Computed values

Task: estimate the r²SCAN+rVV10 result for the band of the bend of CH bonded to two C and Hf (mixed with the C-C stretch of CH bonded to two C and Hf; the 3rd highest in wavenumber of 6 such; 4 modes per cell) at the reacting site after the step O-H* + HfCp2Me2 → O-Hf(C5H5)2Me* + CH4 on OH-terminated α-cristobalite SiO2(101) with 4.9 single Si-OH groups per nm² (1.6 nm² cell) (remark: not checked against measurements; the product may have lower forms).
Answer: infrared intensity (per cell, field normal to the surface) 8.1 km/mol

Q: What does r²SCAN+rVV10 give for the band of the bend of SiH bonded to two Cl and Si (the higher in wavenumber of 2 such; one mode per cell) at the reacting site after the step SiH2Cl2(g) → SiHCl2* + H* (at an adatom and the nearest rest atom (bare Si and bare Si)) on clean Si(111)-2×2 with adatoms (1.5 nm² cell) (remark: not checked against measurements; the product may have lower forms)?
A: The infrared intensity (per cell, field normal to the surface) is 0.4 km/mol.

Q: What does r²SCAN+rVV10 give for the band of the O-H stretch of weakly hydrogen-bonded OH bonded to Ga and W (one mode per cell) at the reacting site before the step O-WF5* + H2O → O-WF4(OH)* + HF (earlier: WF6 binds at O-H and loses F as HF) on OH-terminated amorphous InGaZnO4 (6.9 OH nm⁻²) (1.2 nm² cell) (remark: not checked against measurements; one small patch, and a learned potential made the glass)?
A: The infrared intensity (per cell, field normal to the surface) is 58 km/mol.